LDA predicts that D022 TiAl3 in I4/mmm (at 3 GPa) has an electronic DOS in a window of about ±0.2 eV centered on the Fermi energy of 0.417 states/eV per atom and a ⟨vF⟩ of 4.690 10⁵ m/s.

GGA-PBE predicts that W in Im-3m, #229 has an electronic DOS in a window of about ±0.2 eV centered on the Fermi energy of 0.448 states/eV per atom, a ⟨vF⟩ of 8.014 10⁵ m/s, a GH of 148.3 GPa, a Young's modulus (Voigt–Reuss–Hill average) of 382.7 GPa, a C11 of 512.2 GPa and a C12 of 200.4 GPa. Experiment gives it a shear modulus of 150 GPa (soft), a Young's modulus of 407 GPa (bcc, 293 K), a C11 of 501 GPa (bcc) and a C12 of 205 GPa (single crystal, 293 K).